Calculated properties

Q: What does r²SCAN ΔSCF on r²SCAN+rVV10 geometries give for a surface Ir atom (bonded to H and 9 Ir, and to Si of the adsorbate; 1.1 Å below the adsorbate-free surface's top heavy atom) beside reacted SiH3(NMe2) (split into C2H7NSi (on Ir and O), H (on Ir) and OH (with O from the slab, with no bond to the surface)) on (2×2)-O_fcc/Ir(111) at θ_O = 0.25 (coverage 0.98 × 10¹⁴ cm⁻²) (remark: its lab check passed, but had no case like this; other products may be lower)?
A: The Ir 4f7/2 core-level binding energy relative to E_F (calibrated against one experimental peak) is 60.43 eV, the iridium 4f7/2 core-electron binding energy shift (ΔCEBE) from the same level in the substrate is -0.38 eV, the initial-state Ir 4f7/2 chemical shift referenced to the substrate signal is -0.63 eV and the core-hole screening contribution to the Ir 4f7/2 BE shift relative to the substrate signal is 0.25 eV.